Simulation summary

WO2Cl2···H2O2 precursor complex on the gas-phase protolysis pathway to WO2(OOH)Cl + HCl, singlet state | ωB97X-D3(BJ) | distance between the H and Cl atoms that become bonded in the reaction 2.74 angstrom | Mayer bond order of the H–Cl bond formed in the reaction 0.00
the transition state of the gas-phase protolysis PtCl2(CO)2 + CH3CH2OH → Pt(CH3CH2O)Cl(CO)2 + HCl, singlet path | ωB97X-D3(BJ) | length of the forming H–Cl bond 2.02 angstrom | MBO of the forming H–Cl bond 0.18
the transition state of the gas-phase protolysis WO2Cl2 + PH3 → WO2(PH2)Cl + HCl, singlet path | ωB97X-D3(BJ) | length of the forming H–Cl bond 1.47 angstrom | MBO of the forming H–Cl bond 0.57
reactant complex of the gas-phase protolysis TiCpCl3 + N2H4 → Ti(NH2NH)CpCl2 + HCl, singlet state | ωB97X-D3(BJ) | distance between the H and Cl atoms that become bonded in the reaction 2.48 angstrom | Mayer bond order of the H–Cl bond formed in the reaction 0.03
gas-phase protonolysis TS for CrO2Cl2 + HI → CrO2ClI + HCl, via the spin-singlet route | ωB97X-D3(BJ) | length of the forming H–Cl bond 1.75 angstrom | MBO of the forming H–Cl bond 0.27
post-reactive complex in the gas-phase reaction of ScHCl2 with H2 to give ScH2Cl and HCl, singlet state | ωB97X-D3(BJ) | distance between the H and Cl atoms that become bonded in the reaction 1.30 angstrom | Mayer bond order of the H–Cl bond formed in the reaction 0.89
Ti(CH3O)2Cl2···CH3OH precursor complex on the gas-phase protolysis pathway to Ti(CH3O)3Cl + HCl, singlet state | ωB97X-D3(BJ) | distance between the H and Cl atoms that become bonded in the reaction 2.54 angstrom | Mayer bond order of the H–Cl bond formed in the reaction 0.03
transition state for the gas-phase reaction of WCl5 with Si(NH2)(OSiH3)3 to give W(NHSi(OSiH3)3)Cl4 and HCl, doublet path; second reactant: a molecular model of an amino group on oxide; surface modeled: silicon oxynitride | ωB97X-D3(BJ) | length of the forming H–Cl bond 1.39 angstrom | MBO of the forming H–Cl bond 0.71
transition state of the gas-phase addition Mo((CH3)3CN)2(N(CH3)2)2 + HCl → Mo((CH3)3CNH)((CH3)3CN)(N(CH3)2)2Cl, via the spin-singlet route | ωB97X-D3(BJ) | length of the H-Cl bond being cleaved 1.49 angstrom | order of the breaking hydrogen-chlorine bond from Mayer analysis 0.66 | length of the forming Mo–Cl bond 3.83 angstrom | MBO of the forming Mo–Cl bond 0.08 | length of the forming H–N bond 1.39 angstrom | MBO of the forming H–N bond 0.26
reaction CrO2Cl2(g) + SiHCl3(g) → CrO2(SiCl3)Cl(g) + HCl(g) | ωB97X-D3(BJ) | distance between the newly bonded H and Cl atoms in the second product 1.28 angstrom | Mayer bond order of the new H-Cl bond in the second product 0.99
gas-phase protonolysis TS for SnCl2F2 + HF → SnClF3 + HCl, via the spin-singlet route | ωB97X-D3(BJ) | length of the forming H–Cl bond 1.49 angstrom | MBO of the forming H–Cl bond 0.57